{"compound": "amorphous HfO2 with 6.7 F per nm²", "system": "surface Hf atom (bonded to 4 O and 2 F, and to F of the adsorbate; 3.2 Å below the adsorbate-free surface's top heavy atom) beside intact adsorbed SiF4, coverage 0.84 per nm²", "method": "r2SCAN ΔSCF on r2SCAN+rVV10 geometries", "remark": "its lab check passed, but had no case like this; one small patch, and a learned potential made the glass; the surface is metastable, as it has a lower form; a bond of the surface opens; less sure for a transition metal in a compound", "core-level Hf 4f7/2 binding-energy shift (relative to the substrate's own line) [eV]": 1.01, "initial-state part of the Hf 4f7/2 shift (relative to the substrate's own line) [eV]": 0.78, "final-state (screening) part of the Hf 4f7/2 shift (relative to the substrate's own line) [eV]": 0.23}